Computed values

Task: estimate the rev-vdW-DF2 result for an ordered monolayer of the alcohol C10H5F17O (R-OH → RO* + ½ H2, R = 1H,1H,2H,2H-perfluorodecyl) on clean Ru(0001) (2.65 molecules/nm², 1 per cell) (remark: this kind of calculation missed its lab check; such changes were mostly too negative).
Answer: work function change upon coating -0.72 eV

Task: estimate the optB88-vdW on rev-vdW-DF2 geometries result for an ordered monolayer of the alcohol C12H26O (R-OH → RO* + ½ H2, R = dodecyl) on clean Ir(111) (4.49 molecules/nm², 2 per cell) (remark: this kind of calculation missed its lab check; such changes were mostly too negative; noisy by about 0.05 eV).
Answer: work function change upon coating -1.44 eV

Q: What does rev-vdW-DF2 give for an ordered monolayer of the amine C18H39N (R-NH2 → RNH2*, R = octadecyl) on clean Re(0001) (4.36 molecules/nm², 2 per cell) (remark: this kind of calculation missed its lab check; such changes were mostly too negative)?
A: The work function change upon coating is -2.90 eV.

Q: What does BEEF-vdW on rev-vdW-DF2 geometries give for an ordered monolayer of the phosphonic acid C6H7O3P (R-PO(OH)2 → RPO3H* + H*, R = phenyl, H* on a surface anion) on adsorbate-free GaN(10-10) (4.06 molecules/nm², 2 per cell) (remark: this kind of calculation missed its lab check; such changes were mostly too negative; protons moved, so the layer isn't quite the equation's product)?
A: The Φ<sub>coated</sub> − Φ<sub>uncoated</sub> (step in E<sub>vac</sub> at zero band bending) is 0.07 eV.

Q: What does optB88-vdW on rev-vdW-DF2 geometries give for an ordered monolayer of the amine C6H7N (R-NH2 → RNH2*, R = phenyl) on adsorbate-free RuO<sub>2</sub>(110) (3.4 molecules/nm², 2 per cell) (remark: this kind of calculation missed its lab check; r2SCAN+rVV10's magnetism here may be an artefact; such changes were mostly too negative; noisy by about 0.05 eV; without spin, though the layer may be magnetic)?
A: The work function change upon coating is -1.77 eV.

Q: What does BEEF-vdW on rev-vdW-DF2 geometries give for an ordered monolayer of the phosphonic acid C6H2F5O3P (R-PO(OH)2 → RPO3H* + ½ H2, R = pentafluorophenyl) on clean Rh(111) (3.22 molecules/nm², 2 per cell) (remark: this kind of calculation missed its lab check; such changes were mostly too negative)?
A: The work function change upon coating is -0.22 eV.

Task: estimate the BEEF-vdW on rev-vdW-DF2 geometries result for an ordered monolayer of the sulfonic acid C4H10O3S (R-SO3H → RSO3* + ½ H2, R = butyl) on clean Ni(111) (3.21 molecules/nm², 1 per cell) (remark: this kind of calculation missed its lab check; such changes were mostly too negative).
Answer: work function change upon coating 0.09 eV

Task: estimate the rev-vdW-DF2 result for an ordered monolayer of the sulfonic acid C6H6O3S (R-SO3H → RSO3* + H*, R = phenyl, H* on a surface anion) on clean rutile TiO<sub>2</sub>(110) (5.23 molecules/nm², 2 per cell) (remark: this kind of calculation missed its lab check; sensitive to the slab's thickness; such changes were mostly too negative; not every molecule is bonded to the surface; protons moved, so the layer isn't quite the equation's product).
Answer: Φ<sub>coated</sub> − Φ<sub>uncoated</sub> (step in E<sub>vac</sub> at zero band bending) -0.47 eV

Task: estimate the BEEF-vdW on rev-vdW-DF2 geometries result for an ordered monolayer of the carboxylic acid C12H22O2 (R-COOH → RCOO* + ½ H2, R = undec-10-enyl) on clean Pt(111) (5 molecules/nm², 1 per cell) (remark: this kind of calculation missed its lab check; such changes were mostly too negative).
Answer: work function change upon coating -1.59 eV

Q: What does rev-vdW-DF2 give for an ordered monolayer of the amine C4H11N (R-NH2 → RNH2*, R = butyl) on bare Al(111) (4.15 molecules per nm², 2 per cell) (remark: this kind of calculation missed its lab check; such changes were mostly too negative; a thicker slab binds a little more weakly; its size may be too small, as electrons may leak into the layer)?
A: The work function change upon coating is -2.35 eV.

Q: What does r2SCAN+rVV10 on rev-vdW-DF2 geometries give for an ordered monolayer of the phosphonic acid C11H25O3P (R-PO(OH)2 → RPO3H* + H*, R = undecyl, H* on a surface anion) on clean rutile SnO<sub>2</sub>(110) (3.11 molecules/nm², 2 per cell) (remark: this kind of calculation missed its lab check; sensitive to the slab's thickness; such changes were mostly too negative; a proton has passed between the heads, so the equation gives their average form)?
A: The Φ<sub>coated</sub> − Φ<sub>uncoated</sub> (step in E<sub>vac</sub> at zero band bending) is -1.38 eV.

Q: What does rev-vdW-DF2 give for an ordered monolayer of the amine C10H6F17N (R-NH2 → RNH2*, R = 1H,1H,2H,2H-perfluorodecyl) on bare CoSi2(111), ending in a Si-Co-Si trilayer (3.28 molecules/nm², 2 per cell) (remark: this kind of calculation missed its lab check; such changes were mostly too negative)?
A: The work function change upon coating is -1.83 eV.